r²SCAN+rVV10 gives a polar o-phase (Pca21) Hf$_{0.5}$Zr$_{0.5}$O$_2$ (101) film with 8 layers of metal ions and vacuum on both sides (c-axis polarization, alternating hafnium and zirconium planes, NH$_3$ uptake of 1 per 37 Å² per side) (remark: not checked against measurements; it may have no barrier to the lower form; only metastable) an average cation Bader charge in cation layer 7 (counted from the positive polar surface) of 2.66 e and an average cation Bader charge in cation layer 8 (counted from the positive polar surface) of 2.62 e.